Ti4NbAl (space group P3m1); PBEsol; net magnetic moment μ 0.00 μB per atom
Mn2Co3Ge (space group R-3m); r2SCAN; formation enthalpy -0.15 eV per atom
CsCl-type strontium telluride (space group Pm-3m); r²SCAN+rVV10, harmonic; r2SCAN-calculated lowest optical vibrational frequency at Γ (minus sign for imaginary modes) 81 cm-1; max. phonon frequency at q = 0 (r2SCAN, without NAC) 81 cm-1; lowest cell-doubling phonon frequency (r2SCAN, negative if imaginary) -45 cm-1; largest-magnitude imaginary frequency in the r2SCAN phonon spectrum (shown as negative, 0 if none) -45 cm-1; r²SCAN maximum phonon frequency ω_max 153 cm-1
MgVSiO4 (space group Imma); HSE06; calculated minimum direct band gap 4.08 eV; theoretical density 4.11 g cm⁻³; E_hull (compound itself excluded from the hull) 33 meV atom⁻¹
K2HgSn (space group P63/mmc); r²SCANh; net magnetic moment μ 0.00 μB per atom
LaSc3O6 (space group P2_12_12_1); r2SCAN; theoretical density 4.77 g cm⁻³; E_hull (compound itself excluded from the hull) 45 meV atom⁻¹; atomization energy per atom 7.11 eV per atom
Cs2BaTiSe5 (space group P2_1); HSE06; calculated E_gap 1.27 eV
Y4B (space group P-31m); r2SCAN; formation enthalpy -0.13 eV per atom